According to AM05, MnB2 (P63/mmc) has a calculated E_gap of 0.00 eV. In experiments on MnB2 (P6/mmm), the band gap is 0 eV (a metal, no gap). At the HSE06 hybrid DFT level, ordered EuCuSi0.5Ge0.5 (#187) (remark: doubtful: it relaxed to a cell whose proportions differ from the given one's by over 8%) shows a mean atomic volume of 22.5 A^3/atom. According to r2SCAN meta-GGA, RuRhAl2 (#225) (in the unit cell of RuNiAl2) has a mean NN distance of 2.531 Å and a mean bond length between the Rh site and its 8 nearest neighbours of 2.531 Å. At the GW (G0W0 from PBE) level, YScSi2O7 (C2) shows a calculated E_gap of 7.68 eV. At the DFT (PBEsol) level, Al6PAs2Sb3 (P3m1) shows a K0 of 62 GPa. According to MN15, Pb4HgSSe4 (#160) has a calculated E_gap of 2.36 eV. According to DFT (PBEsol), Al4PAs3 (P-4m2) (+1% biaxial strain in the (001) plane) (remark: without LO-TO splitting) has a maximum zone-center phonon frequency (no LO-TO splitting) of 418 1/cm. At the DFT (PBEsol) level, ordered AlP0.5Sb0.5 (#160) (under uniaxial strain of +0.75% in the [0001] direction) shows a mean atomic volume of 24.7 A^3/atom. At the DFT (PBEsol) level, MgCdH2O2F2 (Pm) shows a K0 of 89 GPa. According to DFT (PBEsol), LuZnSn2 (P4/nmm) has a N(E) within ~0.2 eV of EF of 0.416 states/eV per atom. According to r2SCAN meta-GGA, Zn2Si2Bi3Sb (#5) has a K0 of 49 GPa. According to DFT (PBEsol), Na5H3F2 (#12) has a mean atomic volume of 13.1 A^3/atom. According to HSE06 hybrid DFT, BaPtCdSn2 (#44) has a calculated E_gap of 0.00 eV. According to DFT (PBEsol), Hf2W3Pt (#166) has a N(E) within ~0.2 eV of EF of 0.834 states/eV per atom, a G_VRH of 92.28 GPa, a Young's modulus (Voigt–Reuss–Hill average) of 244.9 GPa, a stiffness matrix element C11 of 373.7 GPa, a stiffness matrix element C12 of 190.4 GPa and a stiffness matrix element C13 of 145.3 GPa. According to HSE03+SOC, Ta3N5 (Cmcm) has a calculated E_gap of 2.08 eV. According to HSE06 hybrid DFT, Ti3MoSi2Ge2 (Pmm2) has a N(E) within ~0.2 eV of EF of 0.372 states/eV per atom. At the DFT (PBEsol) level, InCrO2 (#166) (+1% (11-20) biaxial strain) shows a mean atomic volume of 12.8 A^3/atom. At the revM11 level, In2AlN3 (#156) (under uniaxial strain of -0.5% in the [0001] direction) shows a calculated E_gap of 6.82 eV. At the DFT (PBEsol) level, Ca2Mg3Ag (#166) shows a formation energy of -0.18 eV atom⁻¹. At the r2SCAN meta-GGA level, ZrSi2C3 (Imm2) (remark: without LO-TO splitting) shows a maximum zone-center phonon frequency (no LO-TO splitting) of 798 1/cm. According to SevenNet-0 (machine-learned potential), Cu2Sb-type MnAlGe (#129) (under uniaxial strain of +1% in the [001] direction) has a strain energy of 0.567 meV/atom and a uniaxial stress σ (positive in tension) of 1.215 GPa. According to r2SCAN meta-GGA, ordered AgBTe1.5Se0.5 (#5) has a conduction-band effective mass of 0.24 m_e. At the DFT-LDA level, Zn4GeSe5 (#79) shows a calculated E_gap of 0.50 eV. At the DFT (PBEsol) level, ordered Si0.5Sn0.25Ge0.25 (#9) (ε = +2% along [001], all other strain components zero) shows a strain energy of 4.036 meV/atom and a uniaxial stress σ (positive in tension) of 2.680 GPa.